the gas-phase dissociative electron attachment e⁻ + AlCl2(NMe2) → AlCl(NMe2) + Cl⁻ was studied in CCSD(T)//ωB97X-D3(BJ) (remark: not checked against measurements), where its thermochemical threshold energy at 0 K equals 1.58 eV.

Within r2SCAN+rVV10, the reaction [C2H2N3]* + HfCl4 → Cl* + [C2H2N3]HfCl3 at a full inhibitor layer of 1,2,4-triazole (bound by triazole + NH2* → C2H2N3* + NH3; 3.4 per nm²) on NH2/NH-terminated amorphous Si3N4 (4.3 NH2/nm², 4.3 NH/nm²) (1.16 nm² supercell) (remark: one patch of a glass that a learned potential made; the slab has a lower form) is found to have a reacting Hf-N distance at the transition state of 2.44 Å, a reacting Cl-Si distance at the transition state of 2.29 Å, a reacting Hf-Cl distance at the transition state of 2.59 Å and a reacting N-Si distance at the transition state of 2.49 Å.

RuF5(OH)²⁻ (aq) (octahedral structure, 2S + 1 = 3) was studied in ωB97M-V/SMD//B3LYP-D4 with no outer waters, where its lowest Wiberg bond order from Ru to F equals 0.37, its highest Wiberg bond order from Ru to F equals 0.53 and its Wiberg bond order from Ru to hydroxide equals 0.67.

Pentakis(dimethylamido)tantalum adsorbed on a full inhibitor layer of (dimethylamino)trimethylsilane (bound by SiMe3(NMe2) + H* → SiC3H9* + C2H7N; 2.8 per nm²), less one molecule per cell, on amorphous SiO2 with 4.1 OH per nm² (1.45 nm² cell) was studied in rev-vdW-DF2//r2SCAN+rVV10 (remark: not checked against measurements; one patch of a glass that a learned potential made; the slab has a lower form), where its molecular adsorption energy (negative if bound) equals -0.61 eV.

Within r2SCAN ΔSCF on HSE06 geometries, an Al atom (bonded to 4 N at 1.85 to 2.13 Å; 2.0 Å from the defect's centre; 0.7 Å into the Al0.25Ga0.75N from the interface at the Ga face (0001) of GaN) at interstitial H (charge +1; 2.7 Å into the Al0.25Ga0.75N from the interface at the Ga face (0001) of GaN) in a stack of pseudomorphic Al0.25Ga0.75N on GaN(0001) (remark: atoms' shifts narrowly missed their lab check; one small model of the interface; the alloy is an ordered stand-in; the frozen core made Al's shifts 12% off in test molecules) is found to have a core-level Al 2p binding-energy shift (relative to the same atom without the defect) of 0.93 eV.

Within r²SCAN, a Zn atom (bonded to 5 O at 2.00 to 2.20 Å) in amorphous form of InGaZnO4 (sample 3, generated by quenching, no defect introduced) (remark: such values missed their lab check; a learned potential made the glass) is found to have a quadrupole coupling C_Q of ⁶⁷Zn of 10.5 MHz and a field-gradient asymmetry η of 0.61.

Within harmonic transition-state theory on optB88-vdW//rev-vdW-DF2, the elementary step AlH3I(ads) + Cu(ads) → AlH2I(ads) + CuH(ads) on θ-CuAl2(001) with Al termination (remark: the same calculation in rev-vdW-DF2 missed its lab check on barriers) is found to have a log10 of the backward rate constant in s⁻¹ (300 °C, per site at unit coverages) of 11.2.

Intact adsorbed Mo(CO)6 on bare NiAl(110) (coverage 1.08 per nm²) was studied in r2SCAN on r2SCAN+rVV10 geometries (remark: at best metastable, as a reacted form is lower), where its work function with the adsorbate equals 4.82 eV.